{"formula": "LaBiNb2O8", "sg": "C2", "xc": "r2SCAN meta-GGA", "piezoelectric d coefficient for hydrostatic loading [pC/N]": 4.4, "minimum principal strain per unit electric field along the polar axis [pC/N]": -36.4, "maximum shear piezoelectric coefficient [pC/N]": 77.8, "k²_max (thickness-shear mode) [%]": 28.0}
{"formula": "Ag₂IF·H₂O", "sg": "P2₁", "xc": "r2SCAN+rVV10", "piezoelectric d coefficient for hydrostatic loading [pC/N]": 2.8, "minimum principal strain per unit electric field along the polar axis [pC/N]": -1.1, "maximum shear piezoelectric coefficient [pC/N]": 8.4, "k²_max (thickness-shear mode) [%]": 0.7}
{"formula": "LiEr₃SiS₇", "sg": "P6₃", "xc": "r2SCAN+rVV10", "piezoelectric d coefficient for hydrostatic loading [pC/N]": 19.2, "minimum principal strain per unit electric field along the polar axis [pC/N]": -29.3, "maximum shear piezoelectric coefficient [pC/N]": 83.0, "k²_max (thickness-shear mode) [%]": 31.9}